AlAgZr2 [#123], neutral antisite zirconium on the silver sublattice, 32 atoms per supercell, pure elements as reference; HSE06 (remark: doubtful: it includes the strain energy of another functional's geometry); E_form 0.9 eV
LiAg3Ru2O6 [C2/m], (010) surface, 8.9 Å film; r2SCAN; surface energy γ 1.5 J/m²
Ni6SbTe2 [#107]; HSE06; near-Fermi-level density of states (DOS, window half-width ≈ 0.4 eV) 0.412 states/eV per atom
Hg2Ag2Au3Mg2 [#8]; LDA (VWN); calculated band gap E_g 0.0 eV
Sn6Cu3Co (001) surface [#14], slab thickness = 18.2 Å; r2SCAN; workfunction 4.3 eV
Al2CoRu [#99], iron replacing cobalt (site 3 of 3), 1/12 substitution; PBEsol; near-Fermi-level density of states (DOS, window half-width ≈ 0.4 eV) 0.636 states/eV per atom
AuTa4SiC2 (11-20) surface [#187], slab thickness = 6.3 Å; MACE-MPA-0 (machine-learned potential); surface energy γ 2.3 J/m²
SnThK2Se4 [#10], neutral hydrogen in an interstitial position, supercell size: 32 atoms; r2SCANh (remark: doubtful); total magnetic moment per cell 0.995 μB